Computed values

DFT-PBEsol run on Nb3Au2, (110) film, about 10 Å thick finished: near-Fermi-level density of states (DOS, window half-width ≈ 0.2 eV) = 0.763 states/eV per atom
DFT-PBEsol run on YbCu4Al8 [Immm], neutral Yb-on-Cu antisite, 26-atom cell (remark: doubtful: it relaxed to a cell whose proportions differ from the given one's by over 8%) finished: near-Fermi-level density of states (DOS, window half-width ≈ 0.4 eV) = 0.699 states/eV per atom
MACE-MPA-0+D3(BJ) (machine-learned potential) run on orthorhombic titanium sulfide TiS5 [Cmcm] (remark: without LO-TO splitting) finished: highest-frequency Γ mode without LO–TO splitting = 526 cm-1
DFT-HSE06 run on Co2Pd3Ni [P1] finished: near-Fermi-level density of states (DOS, window half-width ≈ 0.4 eV) = 0.317 states/eV per atom, degree of spin polarisation around E_F = -30.55 %, largest single-site spin moment (m_max) = 2.300 μB